Calculated properties

aqueous [Ce(C3H6NO2)(H2O)7]²⁺, capped square antiprismatic, doublet, ligand bound by 1 amine N and 1 carboxyl O; ligand, in any protonation state: L-alaninate by ωB97M-V/SMD//B3LYP-D4 with no outer waters => intrinsic atomic orbital (IAO) charge of the Ce atom 1.43 e, intrinsic atomic orbital charge on the L-alaninate ligand -0.52 e, IAO group charge averaged over the water ligands 0.16 e, maximum hydrogen IAO charge 0.428 e, Ce spin population 1.01
aqueous [Ce(H3SiO4)2(H2O)6]²⁺, dodecahedral, singlet, ligand bound by 2 O, protonated at O ×6; ligand, in any protonation state: silicate by ωB97M-V/SMD//B3LYP-D4 with no outer waters => intrinsic atomic orbital (IAO) charge of the Ce atom 1.41 e, mean q_IAO per H₃SiO₄ ligand -0.31 e, IAO group charge averaged over the water ligands 0.20 e, maximum hydrogen IAO charge 0.435 e